First-principles data

Q: What does RPBE give for the (310) face of Bi2InAuAg2 (space group #63) (remark: relaxed again to a volume 9% larger than its try's)?
A: The adsorption energy of H by RPBE is 0.58 eV, the adsorption energy of S by RPBE is 0.01 eV and the adsorption energy of H less that of S by RPBE is 0.56 eV.

Q: What does r²SCAN+rVV10 give for ZnPdF6 (space group R-3)?
A: The density is 5.08 g/cm³, the energy above competing phases is -80 meV/atom and the cohesive energy is 3.36 eV/atom.
Experiment gives it a density of 4.9 g/cm³ (LiSbF6 type, X-ray).